First-principles data

Within r2SCAN+rVV10, the band of the Si-O stretch of OH bonded to Si (mixed with the Si-O stretch of O bonded to Hf and Si; the higher in wavenumber of 2 such; one mode per cell) at the reacting site after the step O-H* + O-HfCl3* → (O)2HfCl2* + HCl (earlier: HfCl4 binds at O-H and loses Cl as HCl) on amorphous SiO$_{2}$ with 4.1 OH/nm² (simulation cell of 1.5 nm²) (remark: one small patch, and a learned potential made the glass; the product may have lower forms) is found to have an average length of the stretching bonds of 1.606 angstrom, an axial component of the bond's Cartesian interatomic force constant of 29.6 eV/Å² and a participation of the named motion in the band of 44 %.
Within harmonic transition-state theory on r2SCAN+rVV10//rev-vdW-DF2, HI(ads) → H(ads) + I(ads) on Ir(111) at 13.6 nm⁻² F precoverage (A = 1.03 nm²) (remark: the same calculation in rev-vdW-DF2 missed its lab check on clean surfaces' barriers; an adsorbed state may be short-lived) is found to have a log10(k$_{f}$/s⁻¹) at 200 °C of 10.0, a log10(k$_{f}$/s⁻¹) at 300 °C of 10.5 and a log10(k$_{f}$/s⁻¹) at 400 °C of 10.8.
An In atom (bonded to 6 O; 3.50 Å from the defect) at an O vacancy (charge +2; the missing O was bonded to 4 In; nearest metals In at 2.2 Å, In at 2.4 Å, In at 2.6 Å, In at 2.7 Å and In at 3.5 Å) in a-InGaO (In:Ga = 2:1) was studied in HSE06 on r2SCAN geometries (remark: such values missed their lab check, which had only other elements; a learned potential made the glass; the sign means little, as η is near 1), where its quadrupole coupling constant C_Q of ¹¹⁵In equals -126 MHz.
A W$_{\mathrm{Al}}$ center in wurtzite aluminum nitride (charge +2, spin 1/2, about Cs symmetry, nucleus: Al with 4 N at 1.86 to 1.95 Å, 3.21 Å from the atom with the most spin, mean of 2 alike) was studied in DD-PBE0 on HSE06 geometries, where its ²⁷Al quadrupolar coupling constant equals 7.27 MHz and its Voronoi spin population of the atom equals 0.006 electrons.
An O atom (in HO2; bonded to H and O, and to Hf of the surface; donating an H bond to O) of reacted H2O2 (split into HO2 (on Hf) and H (on O)) on clean monoclinic HfO$_{2}$(001) slab (coverage = 0.95/nm2) was studied in r2SCAN on r2SCAN+rVV10 geometries (remark: the surface is metastable, as it has a lower form; other products may be lower), where its O Bader charge (ground state) equals -0.77 e.
Within optB88-vdW on rev-vdW-DF2 geometries, an ordered monolayer of the phosphonic acid C11H25O4P (R-PO(OH)2 → RPO3H* + H*, R = 11-hydroxyundecyl, H* on a surface anion) on uncovered (110) surface of TiO$_{2}$ with the rutile structure (remark: not checked against measurements; sensitive to the slab's thickness; a small difference, which magnifies errors; at one density or more, protons moved, so the layer isn't quite the equation's product) is found to have a grafting energy per additional molecule between grafting densities of 2.61 and 3.49 nm⁻² (negative = favourable) of -3.6 eV.
Within DFT-r2SCAN, vacancy-compensated, anion-doped Pca2₁ HfO$_{2}$ with N on 3.12% of anion sites and 1.56% of O sites empty ((001)-oriented layer strained 0% along both in-plane axes, Hf$_{32}$O$_{61}$N$_{2}$ cell) (remark: not checked against measurements) is found to have a cell parameter a of 5.242 angstrom, a cell parameter b of 5.032 angstrom and a cell length c of 5.077 angstrom.
Within DFT-r2SCAN, an extra Co atom in amorphous sp²-bonded BN (charge +1, mean over cells' lowest sites) (remark: the glass is a bond-switching model) is found to have a Bader effective charge of Co, positive for electron loss of 0.92 e and a total magnetic moment of 2 μ_B.
Al(CH$_{3}$)$_{2}$Cl* → Al(CH$_{3}$)$_{2}$* + Cl* on Al/Ni-terminated NiAl(110) with 3.0 EtCp/nm² preadsorbed (A = 1.64 nm²) was studied in harmonic transition-state theory on RPBE//rev-vdW-DF2 (remark: getting through the layer probably has a higher barrier; may be too fast, as any rise to the separated fragments isn't counted), where its log10 of the reactive sticking coefficient at 300 °C, neglecting site blocking by the layer equals -19.9.
The ligand transfer F* + Si(CH3)3(NMe2) → NMe2* + SiF(CH3)3, which hands NMe2 to a top Si atom (originally bonded to 3 N and 1 F) on β-phase Si$_{3}$N$_{4}$(0001) with surface densities of 6.0 nm⁻² for fluorine and 6.0 nm⁻² for NH (cell area 1.50 nm²) was studied in HSE06-D3(BJ)//r2SCAN+rVV10 (remark: not checked against measurements), where its E$_{ads}$ before reaction (negative = bound) equals -0.57 eV, its E$_{rxn}$, isolated reactants to isolated products equals -0.17 eV, its reaction energy before product desorption, relative to the separated reactants equals -0.69 eV and its reaction energy of the product desorption step equals 0.52 eV.
Within harmonic transition-state theory on RPBE//rev-vdW-DF2, Si$_{3}$H$_{8}$(ads) → SiH$_{3}$SiHSiH$_{3}$(ads) + H(ads) on Si-terminated IrSi(011), axes b < a < c, at an Cl precoverage of 8.9 nm⁻² (A = 1.57 nm²) (remark: the reactant is unbound in this method, so this means little) is found to have a log10(k$_{f}$/s⁻¹) at 200 °C of -10.9, a log10(k$_{f}$/s⁻¹) at 300 °C of -7.3 and a log10(k$_{f}$/s⁻¹) at 400 °C of -4.8.
a lone Mn adatom on 1.5% biaxially compressed Pt(111) was studied in r2SCAN+rVV10 (remark: this method missed its lab check on metal adatoms; the program warned about an electronic state), where its E$_{b}$ of the adatom relative to the free atom (negative = bound) equals -4.221 eV.
the gas-phase protolysis PtH(MeCp)(CH3)2 + H2 → PtH2(MeCp)(CH3) + CH4 was studied in r2SCAN-D4//ωB97X-D3(BJ) (remark: the same calculation in ωB97M-V missed its lab check on activation energies; part of the path wasn't followed, so the barrier may be higher), where its activation enthalpy ΔH‡ at 298 K for the singlet pathway from isolated reactants equals 159.2 kJ mol⁻¹.
Within r2SCAN on HSE06 geometries, a Zn$_{\mathrm{Ge}}$ center in argutite (germanium dioxide) (charge -1, spin 1/2, about D2h symmetry, nucleus: Ge with 6 O at 1.87 to 1.91 Å, 5.32 Å from the atom with the most spin, mean of 4 alike) (remark: the isotropic part lacks core polarization) is found to have a ⁷³Ge Fermi contact hyperfine interaction of 0.94 MHz and an anisotropic ⁷³Ge hyperfine coupling constant b (A∥ = a + 2b) of -0.03 MHz.
Bi on Al's site in rhombohedral LaAlO3 was studied in r2SCAN with HSE06 band edges (remark: such peaks were too low in GaN), where its photoluminescence peak energy for radiative recombination of a valence-band hole with the defect in charge state 0 equals 1.95 eV.
Within DFT-r2SCAN, Si on Ta's site in amorphous Ni50Ta50 (mean over sites) (remark: this method missed its lab check; a learned potential made the glass; some hops differ from the host atom's; only 2 sites gave a value; sites were chosen for an easy hop of the host's atom) is found to have an activation energy of the vacancy hop relative to that of Ta itself (difference in barriers minus vacancy binding) of 0.57 eV.
Within DFT-r2SCAN, a Ti$_{\mathrm{i}}$ center in Ta$_{2}$AlC (P6$_{3}$/mmc) (remark: not checked against measurements; a lower, disordered structure isn't counted; a lower resting form isn't counted; it pushes an atom of Al off its site) is found to have a dissolution energy of Ti, referenced to bulk Ti of 2.35 eV.
Within r2SCAN ΔSCF on r2SCAN+rVV10 geometries, an Al atom (bonded to O and 2 C, and to O of the surface) of intact adsorbed AlMe2(OiPr) on 4H-SiC(0001) with each outermost Si capped by one OH (coverage = 1.02/nm2) (remark: not checked against measurements; an idealized termination) is found to have a shift in aluminum 2p3/2 binding energy from that of aluminum bonded to O and 2 C in dimethylaluminium isopropoxide vapour of -1.52 eV, an initial-state part of the Al 2p3/2 shift (relative to Al bonded to O and 2 C in gaseous AlMe2(OiPr)) of -0.32 eV and a final-state shift ΔE$_{f}$ of the Al 2p3/2 level relative to Al bonded to O and 2 C in gaseous Me2Al(O-i-Pr) of -1.20 eV.
Within DFT-r2SCAN, a Zn atom (bonded to 4 O; to 5 O without the defect; 2.20 Å from the defect) at an O vacancy holding two H (charge +2; as one H on metal and a hydroxyl; the missing O was bonded to 2 In and 2 Zn; nearest metals In at 2.1 Å, In at 2.1 Å, Zn at 2.2 Å, Zn at 2.5 Å and Ga at 3.4 Å) in a-InGaZnO$_{4}$ (cooling rate 3 K/ps) (remark: not checked against measurements; a learned potential made the glass; without the cell's charged background, about 0.2 eV higher per unit of positive charge; with the core hole its sign may differ) is found to have a Zn 1s binding energy shift in the initial-state approximation, relative to the Zn mean in the pristine film of 0.58 eV and an initial-state Zn 1s core-level binding energy shift relative to the same atom in the defect-free structure of 1.02 eV.
The band of the symmetric Mo-F stretch of F bonded to three Mo (one mode per cell) at the reacting site before the step F* + SiMe3* → SiMe3F (earlier: SiMe3F dissociates at its bond to F) on clean Mo(110) (simulation cell of 1.1 nm²) was studied in DFT-PBEsol (remark: not checked against measurements), where its infrared intensity per cell for polarization perpendicular to the surface equals 1.6 km/mol.
Within DFT-HSE06, the N$_{\mathrm{O}}$–La$_{\mathrm{Zr}}$ complex in monoclinic zirconia (charge +3, spin 1/2, on the O site with 3 Zr at a mean 2.09 Å, about C1 symmetry, nucleus: O with 4 Zr at 2.11 to 2.29 Å, 2.56 Å from the atom with the most spin) is found to have a principal component of A(¹⁷O) with the smallest absolute value of -6.30 MHz, a principal component of A(¹⁷O) with the second-largest magnitude of -6.36 MHz, a largest-magnitude principal value of the ¹⁷O hyperfine tensor of -15.2 MHz and a core spin-polarisation contribution to A$_{iso}$(¹⁷O) of 2.05 MHz.
Within DFT-r2SCAN, MgAl2O4 (Fd-3m) (spinel structure, in shear on (111) along [-1-12], other stresses relaxed) is found to have an Al-O bond length (most elongated bond of this type) under a shear strain of 0% of 1.916 angstrom, an Al-O bond length (most elongated bond of this type) under a shear strain of 1.4% of 1.925 angstrom, an Al-O bond length (most elongated bond of this type) under a shear strain of 3.5% of 1.938 angstrom, an Al-O bond length (most elongated bond of this type) under a shear strain of 7% of 1.965 angstrom, an Al-O bond length (most elongated bond of this type) under a shear strain of 10.5% of 1.996 angstrom and an Al-O bond length (most elongated bond of this type) under a shear strain of 14% of 2.034 angstrom.
A periodically ordered alloy containing 1 C_P per 8 P lattice sites in indium phosphide (F$\bar{4}$3m) (electrically neutral F$\bar{4}$3m cell of In$_{8}$P$_{7}$C, shear loading along [11$\bar{2}$] on (111), fully relaxed apart from the imposed shear) was studied in DFT-r2SCAN, where its volume strain ε$_{V}$ under 1.4% applied shear strain equals 0.0 %, its volume strain ε$_{V}$ under 3.5% applied shear strain equals 0.0 %, its volume strain ε$_{V}$ under 7% applied shear strain equals -0.2 %, its volume strain ε$_{V}$ under 10.5% applied shear strain equals -0.4 %, its volume strain ε$_{V}$ under 14% applied shear strain equals -0.6 % and its volume strain ε$_{V}$ under 17.5% applied shear strain equals -1.0 %.
Within r2SCAN + harmonic transition-state theory, a carbon dangling bond back-bonded to three silicon atoms near the interface of SiO$_{2}$ on the polar basal faces of 4H-SiC (model #3) (0.7 Å into the 4H-SiC from interface 2, the C face, (000-1), of 4H-SiC against SiO2, total charge +1, reaction: C-H → bare C + H in a nearby bond) (remark: one path at one site in one model; the bonds that change differ from those named; the products have a lower arrangement; only H's modes are counted; no tunnelling; the same calculation in HSE06 missed its lab check) is found to have a H/D KIE for the reverse step at 125 °C of 3.2 and a H/D KIE for the reverse step at 400 °C of 2.1.